DFT results

Within r2SCAN+rVV10, the etch step H2O2(g) → H2O (near the surface, with no covalent bond to it) + O (on the site's neighbour Ge and a further Ge), with the surface's Ge-Ge parted (the first reaction of H2O2 near the Si-Ge back bond of (*Ge)(*GeH)(*Si)SiH) on H/Si0.5Ge0.5(100)-(2×1) at a coverage of one H on each dimer atom (near the site: one Ge that starts bonded to Si at 2.40, Ge at 2.43, Ge at 2.45 and Ge at 2.45 Å, 1.22 nm² cell) (remark: a structure isn't fully relaxed; one random arrangement of the alloy) is found to have a dipole change Δμ per cell along the outward surface normal (adsorbed-product state minus starting surface) of -0.37 e Å.